First-principles data

free-standing (111) slab of monoclinic (P21/c) Hf<sub>0.5</sub>Zr<sub>0.5</sub>O<sub>2</sub> with 6 cation layers, Hf and Zr in alternate planes, bare, doped with 1 La for Hf and 1 interstitial H per 49 Å² cell, dopants in the outermost cation layer | r2SCAN+rVV10 (remark: not checked against measurements) | E<sub>sol</sub> (from H<sub>2</sub>O and hexagonal La<sub>2</sub>O<sub>3</sub>, releasing m-HfO<sub>2</sub>) -1.984 eV per La | change in vacuum-level discontinuity on dopant incorporation (surface near the dopants minus remote surface) -0.98 eV